Computed values

Compound & Space group & Theory & Result \\
\hline
La8Co4Ag & C2/m & DFT-r2SCAN & shortest La–Co bond length 2.34 Å; shortest Co–Ag bond length 2.78 Å \\
Y8PtP3Se4 & R-3m & DFT-r2SCAN & shortest Y–P bond length 2.79 Å; shortest Y–Pt bond length 2.81 Å; shortest Y–Se bond length 2.94 Å \\
Cu2ZnInSe4 & I-42m & DFT-r2SCAN & shortest Cu–Se bond length 2.40 Å; shortest Zn–Se bond length 2.45 Å; shortest In–Se bond length 2.60 Å \\
Ca2SiSe4 & Pnma & r2SCAN+rVV10 & shortest Si–Se bond length 2.26 Å; shortest Ca–Se bond length 2.89 Å \\
Hf3Cu4Ga2 & C2/m & DFT-r2SCAN & distance between nearest copper atoms 2.43 Å; shortest Cu–Ga bond length 2.43 Å; shortest Hf–Cu bond length 2.69 Å \\
BaSrSiO4 & P2_12_12_1 & DFT-r2SCAN & shortest Si–O bond length 1.62 Å; shortest Sr–O bond length 2.52 Å; shortest Ba–O bond length 2.55 Å \\
TiTa2Se4S2 & P3m1 & r2SCAN+rVV10 & shortest Ti–S bond length 2.46 Å; shortest Ta–Se bond length 2.59 Å \\
CsMgAlF6 & Imma & DFT-r2SCAN & shortest Al–F bond length 1.79 Å; shortest Mg–F bond length 1.95 Å; shortest Cs–F bond length 3.01 Å \\
Na3Ca2AmO6 & C2/m & DFT-r2SCAN & shortest Am–O bond length 2.14 Å; shortest Ca–O bond length 2.35 Å; shortest Na–O bond length 2.43 Å \\
LaSc5Ru4 & P4/mmm & DFT-r2SCAN & shortest Sc–Ru bond length 2.69 Å; distance between nearest lanthanum atoms 3.23 Å \\
Pa2AsN2 & P-3m1 & DFT-r2SCAN & shortest Pa–N bond length 2.27 Å; shortest Pa–As bond length 2.99 Å \\
InTe2 & Cmcm & r2SCAN+rVV10 & shortest In–Te bond length 2.97 Å; distance between nearest tellurium atoms 3.01 Å \\
CrZrVO6 & P42nm & r2SCAN+U & shortest V–O bond length 1.82 Å; shortest Cr–O bond length 1.95 Å; shortest Zr–O bond length 2.04 Å \\
Cs2PbCd2Te4 & C2/m & r2SCAN+rVV10 & shortest Cd–Te bond length 2.76 Å; shortest Pb–Te bond length 3.27 Å; shortest Cs–Te bond length 3.86 Å \\
Sr3O(OH)4 & P-3m1 & r2SCAN+rVV10 & shortest O–H bond length 0.96 Å; shortest Sr–O bond length 2.50 Å \\
Sc2TiSnC & P4/mmm & DFT-r2SCAN & shortest Ti–C bond length 2.13 Å; shortest Sc–C bond length 2.26 Å; shortest Sc–Sn bond length 3.11 Å \\